Task: estimate the r2SCAN+D3(BJ) result for a neutral sulfur antisite on the hafnium site in HfNbPtS6 (No. 156) (supercell of 36 atoms).
Answer: average DOS within approximately ±0.4 eV of the Fermi level 0.222 states/eV per atom

Task: estimate the r2SCAN+rVV10 result for a neutral indium-site vacancy (site 3 of 3) in CoIn6 (No. 123) (supercell of 28 atoms).
Answer: average DOS within approximately ±0.4 eV of the Fermi level 0.523 states/eV per atom

Task: estimate the PET-MAD-S 1.6 (machine-learned potential) result for Li2BaAs2 (No. 139).
Answer: ΔE_f -1.06 eV per atom

Task: estimate the PBEsol+SOC result for a tungsten atom occupying a cadmium lattice site in NaCl-type CdS (substituted fraction x = 1/16) (remark: doubtful: the moment doesn't fit the electron count, so bands are partly filled on this k-mesh).
Answer: total spin moment m_s of the cell 3.294 Bohr magnetons, highest spin moment of any atom 1.905 Bohr magnetons and maximum absolute site-resolved orbital moment m_orb 0.186 Bohr magnetons